First-principles data

methylated amorphous SiO2 (a model of SiOCH), with 2.8 Si-CH3 and 1.4 OH per nm², reaction Ru(tmm)(CO)3 → Ru(tmm)(CO)2* + CO (Ru(tmm)(CO)3 = tricarbonyl(trimethylenemethane)ruthenium) at a full inhibitor layer of HCOOH (bound by HCOOH + OH* → CHO2* + H2O; 1.4 per nm²), less one molecule per cell,, 1.45 nm² cell, gas at 10 Pa by transition-state theory on rev-vdW-DF2//r2SCAN+rVV10 (remark: not checked against measurements; one patch of a glass that a learned potential made; the slab may have a lower form; with estimated vibrations) => Arrhenius activation energy of desorption of the gaseous product (250 °C) 0.17 eV, log10 of the rate constant of desorption of the gaseous product in s⁻¹ (250 °C) 12.3
amorphous Si3N4 surface with 4.3 NH2 nm⁻² and 4.3 NH nm⁻², reaction N-H* + MoCl5 → N-MoCl4* + HCl at a full inhibitor layer of acetic acid (bound by AcOH + NH2* → C2H3O2* + NH3; 4.3 per nm²), 1.16 nm² cell, gas at 10 Pa by transition-state theory on r2SCAN+rVV10 (remark: not checked against measurements; its edge-sharing tetrahedra may be unusually reactive; one patch of a glass that a learned potential made; the by-product is still bonded; the slab has a lower form; with estimated vibrations) => Arrhenius activation energy of desorption of the gaseous product (400 °C) 0.51 eV, log10 of the prefactor of desorption of the gaseous product in s⁻¹ (400 °C) 16.0, log10 of the rate constant of desorption of the gaseous product in s⁻¹ (400 °C) 12.2